Computed values

According to PBEsol ΔSCF on r2SCAN+rVV10 geometries, an O atom (bonded to C and Hf, and to W of the surface; one of 3 alike) of intact adsorbed Hf(OMe)4 on bare W(110) (coverage 0.88 per nm²) (remark: not checked against measurements) has a core-level O 1s binding-energy shift (relative to O bonded to C and Hf in gaseous Hf(OMe)4, after adding the adsorbate-free surface's work function) of -0.24 eV. According to HSE06 ΔSCF on r2SCAN geometries, Y on Al's site in α-Al2O3 (R-3c) (charge 0, atom: O with 3 Al at 1.81 to 1.95 Å and 1 Y at 2.06 Å, 2.1 Å from the defect) (remark: such values missed their lab check) has a binding-energy shift of the O 1s photoemission peak from its position in the defect-free material of -0.28 eV.